monoclinic Y5Rh2O12 in No. 12
functional: r2SCAN
density of states within about 0.4 eV of the Fermi energy: 0.212 states/eV per atom
spin polarization around the Fermi energy: -86.38 %
G_VRH: 70.41 GPa
polycrystalline Young's modulus (Hill): 184.8 GPa
largest atomic spin magnetic moment: 0.769 Bohr magnetons
Poisson's ratio (Voigt–Reuss–Hill average): 0.312

tetragonal MgAu5Al in No. 123, copper replacing gold (12-fold site), substituted fraction x = 1/20
functional: PBEsol
density of states within about 0.4 eV of the Fermi energy: 0.294 states/eV per atom

reidite (zirconium silicate), vanadium replacing silicon, substituted fraction x = 1/4
functional: PBEsol
energy of substitution: 1.63 eV

cubic PdAl2 in No. 225, titanium replacing aluminum, substituted fraction x = 1/32
functional: PBEsol
remark: doubtful
density of states within about 0.4 eV of the Fermi energy: 0.393 states/eV per atom

hexagonal Ca3AuIn3Ge2 in No. 189
functional: optB88-vdW
remark: doubtful: it includes the strain energy of another functional's geometry
ΔH_f: -0.64 eV atom⁻¹

trigonal TiNb3C2As2 in No. 156
functional: HSE06
density of states within about 0.4 eV of the Fermi energy: 0.240 states/eV per atom

monoclinic NiPdTi2 in No. 6
functional: MACE-MPA-0 (machine-learned potential)
remark: doubtful: the cell and its end members may not have kept one structure
mixing energy relative to NiTi and PdTi in the P21/m structure: 48.61 meV/atom

monoclinic CaP2 in No. 11
functional: PBEsol
Poisson's ratio (Voigt–Reuss–Hill average): 0.297
longitudinal sound velocity v_l (polycrystalline): 5.586 km s⁻¹
aggregate shear-wave velocity V_S: 3.003 km s⁻¹
θ_D from elastic constants: 371.6 K

trigonal RuNi3Cu2(11-20) surface in No. 156, 7.6 Å thin film
functional: HSE06
computed bandgap energy: 0.00 eV

NiRe2O8 in P-3m1, sheet, 2 layers
functional: PBEsol+DMFT
computed bandgap energy: 3.62 eV

tetragonal MgTl2SnS4 in No. 121, neutral tin vacancy defect, 32-site supercell, all Δμ = 0 relative to the elemental phases
functional: HSE06
remark: doubtful: it includes the strain energy of another functional's geometry
E_form: 6.65 eV

orthorhombic Cd2SeTe in No. 26
functional: HSE12s+SOC
computed minimum direct energy gap: 1.277 eV

tetragonal NbMoN(100) surface in No. 129, 6.1 Å thin film
functional: PBEsol
density of states within about 0.2 eV of the Fermi energy: 0.674 states/eV per atom

tetragonal HfZrAuAg(110) surface in No. 99, 12.2 Å thin film
functional: HSEsol
density of states within about 0.2 eV of the Fermi energy: 0.477 states/eV per atom

LaAuO in R-3m, (11-20) surface, 6.1 Å film
functional: vdW-DF2
E_vac − E_CBM: 2.81 eV

Ta3MoN4 in P2/m, C substituting for N (next to 1 Mo and 5 Ta), 1 in 16
functional: PBEsol
density of states within about 0.4 eV of the Fermi energy: 0.325 states/eV per atom

tetragonal Pd5CuSe8 in No. 119, neutral selenium vacancy defect (next to 1 Cu and 3 Pd), 28-site supercell, all Δμ = 0 relative to the elemental phases
functional: PBEsol
E_form: 1.30 eV

rhombohedral MgBiO3 in No. 146
functional: MACE-MPA-0 (machine-learned potential)
G_VRH: 51.50 GPa
polycrystalline Young's modulus (Hill): 133.8 GPa
elastic constant C11: 204.6 GPa
elastic constant C12: 98.67 GPa
elastic constant C13: 67.70 GPa
elastic constant C33: 146.5 GPa

Cs5CuSb2 in R-3m, (10-10) surface, 9.2 Å film
functional: HSEsol
E_vac − E_VBM: 1.46 eV

cubic BaSr3Po4 in No. 221
functional: PBEsol
bulk elastic modulus: 31 GPa

Cu2Sb-type manganese aluminum germanide, silicon replacing aluminum, substituted fraction x = 1/8
functional: r2SCAN
density of states within about 0.4 eV of the Fermi energy: 0.371 states/eV per atom
spin polarization around the Fermi energy: 28.39 %
net μ_spin per cell: 19.9 Bohr magnetons
largest atomic spin magnetic moment: 2.745 Bohr magnetons

orthorhombic Zn2ZrGe2 in No. 63
functional: SG4
density of states within about 0.2 eV of the Fermi energy: 0.292 states/eV per atom

2H-BaNiO3 in P63/mmc, Si substituting for O, 1 in 18
functional: PBEsol
energy of substitution: 1.32 eV

monoclinic HfZr3S6Se2 in No. 10, lutetium replacing zirconium (site 3 of 3), substituted fraction x = 1/6
functional: rVV10
energy of substitution: 0.20 eV

cubic aluminum phosphide
functional: r2SCANh
computed max. energy gap near E_F: 2.417 eV
computed ε(lowest unoccupied) − ε(highest occupied): 2.417 eV
experimental value: band gap 2.5 eV (sphalerite, 298 K)

tetragonal MnCo2Ge in No. 123, silicon replacing germanium, 25% Si substitution
functional: PBEsol+DMFT
maximum long-time d-shell magnetic moment in the paramagnetic phase: 3.330 Bohr magnetons
maximum instantaneous local moment of a d shell: 3.523 Bohr magnetons

rhombohedral La2IrAg(11-20) surface in No. 166, 6.3 Å thin film
functional: r2SCAN+SOC
remark: doubtful: the cells may differ in a second way, such as a distortion that only some of them made, so their differences needn't come from the stated change
surface energy σ: 0.99 J m-2

Cs2MnSnTe4 in P-1, Fe substituting for Mn, 1 in 4
functional: r2SCAN+rVV10
net μ_spin per cell: 19 Bohr magnetons
largest atomic spin magnetic moment: 4.503 Bohr magnetons

monoclinic Hg5S3Se2(100) surface in No. 5, 14.2 Å thin film
functional: r2SCAN
E_vac − E_VBM: 5.91 eV

monoclinic In2F3(010) surface in No. 12, 8.6 Å thin film
functional: AM05
E_vac − E_VBM: 5.05 eV

tetragonal La2Cu2Ga in No. 127
functional: PBEsol
volume per atom: 21.9 Å^3/atom

monoclinic Sc2Ge2Se5 in No. 8, neutral selenium vacancy defect (site 1 of 5), 36-atom simulation cell
functional: r2SCAN
average outward displacement of the defect's nearest neighbors: -0.104 Å
largest displacement magnitude among host-lattice atoms: 0.671 Å